DFT results

Within LMBJ, NaKH2 (space group R3m) is found to have a computed minimum direct band gap of 6.498 eV.

Within vdW-DF-cx, LiAgAl2S4 (space group I-4) is found to have a formation enthalpy of -1.19 eV atom⁻¹.

Within GGA-PBEsol, Sc3TiIn4 (space group I4/mmm) is found to have a lowest zone-center optical phonon frequency (negative if imaginary) of 77.08 cm⁻¹.

Within r2SCAN+SOC, Ti3WIn2 (space group P4/mmm) is found to have a formation enthalpy of -0.22 eV atom⁻¹.

Within LDA, Sc2GeS4 (space group R-3m) is found to have a lowest zone-center optical phonon frequency (negative if imaginary) of 16.36 cm⁻¹.

Within Stillinger-Weber (force field), Hg2ZnTe3 (space group Imm2) is found to have a mean atomic volume of 31.8 Å³/atom.

In2Al5As7 (space group I-4m2) was studied in PET-OMat-S+D3(BJ) (machine-learned potential) (remark: without LO-TO splitting), where its highest optical phonon frequency at Γ equals 382 cm⁻¹.

ordered Mg0.75Hg0.25S (space group P-43m) (biaxial ε∥ = +3%, (110) plane) was studied in GGA-PBEsol, where its ε(0) equals 9.3.

HfZrInGa (space group P4mm) was studied in GGA-PBEsol (remark: without LO-TO splitting), where its highest optical phonon frequency at Γ equals 218 cm⁻¹.

Zr2ZnAl (space group P4/mmm) was studied in optB86b-vdW, where its density of states within about 0.2 eV of the Fermi energy equals 0.833 states/eV per atom and its average Fermi velocity equals 3.290 10⁵ m/s.

ordered RbNa0.5Li0.5Te (space group P-4m2) (keeping the Cs2NaLiTe2 lattice) was studied in WC, where its computed energy band gap equals 1.92 eV.

YMoN3 (space group Pmc2_1) was studied in PET-OMat-S+D3(BJ) (machine-learned potential), where its lowest zone-center optical phonon frequency (negative if imaginary) equals 84.26 cm⁻¹.

Cd3Ag (space group Cmmm) was studied in MACE-MPA-0 (machine-learned potential), where its max. Γ phonon freq. (computed cell) equals 140.7 cm⁻¹.

Within r²SCAN, ScMg3AlO6 (space group R3m) is found to have a lowest zone-center optical phonon frequency (negative if imaginary) of 83.25 cm⁻¹, an average ε∞ of 3.164, a directionally averaged long-wavelength refractive index of 1.779 and a birefringence n∥ − n⊥ relative to the optic axis of -0.083.

CdHgZnTe3 (space group P3m1) was studied in TASK, where its computed energy band gap equals 0.99 eV.

HfTaSi2 (space group P4/mmm) was studied in OFR2, where its density of states within about 0.2 eV of the Fermi energy equals 0.596 states/eV per atom and its average Fermi velocity equals 5.354 10⁵ m/s.